First-principles data

When the reaction Ir(MeCp)(cod)* → Ir(cod)* + (MeCp)* on Ir(211) precovered with 1.1 (MeCp) per nm² (1.82 nm² cell, cod: 1,5-cyclooctadiene) is calculated with harmonic transition-state theory on r2SCAN+rVV10//rev-vdW-DF2 (remark: the same calculation in rev-vdW-DF2 missed its lab check on clean surfaces' barriers; may be too fast, as any rise to the separated fragments isn't counted), the log₁₀ of the reaction probability per gas-surface collision at 300 °C, without blocking by the layer is 0.0.
When the reaction RuF5* → RuF4* + F* on Al-terminated RuAl(100) precovered with 5.6 CH3 per nm² (1.07 nm² cell) is calculated with harmonic transition-state theory on RPBE//rev-vdW-DF2 (remark: the layer rearranges into a higher form than its reference, and a lower one may exist; any barrier to entering the layer is left out), the log₁₀ of the reaction probability per gas-surface collision at 300 °C, without blocking by the layer is 0.0.
We ran harmonic transition-state theory on rev-vdW-DF2 on the reaction Rh(CH2CHCH2)(CO)2* → Rh(CH2CCH2)(CO)2* + H* on Si-terminated MnP-type RhSi(011) (axes b < a < c) precovered with 7.6 CH3 per nm² (1.58 nm² cell) (remark: this method missed its lab check on clean surfaces' barriers; the barrier may be far too high, as the path may not begin at the reactant's lowest pose; the layer rearranges into a higher form than its reference, and a lower one may exist; the search may have missed a lower arrangement of the layer; the barrier may be too low, as DFT didn't follow the whole path; may be too fast, as any rise to the separated fragments isn't counted) and found that its log₁₀ of the reaction probability per gas-surface collision at 300 °C, without blocking by the layer is -16.8.
When the reaction Co(iPr-amd)2* → Co(CH3CH(CH2)NC(CH3)NCH(CH3)CH3)(iPr-amd)* + H* on Co/Si-terminated CoSi(100) precovered with 10.2 H per nm² (1.56 nm² cell, iPr-amd: N,N'-diisopropylacetamidinate) is calculated with harmonic transition-state theory on RPBE//rev-vdW-DF2 (remark: may be too fast, as any rise to the separated fragments isn't counted; may be bound too weakly, as this method favours another spin), the log₁₀ of the reaction probability per gas-surface collision at 300 °C, without blocking by the layer is -38.0.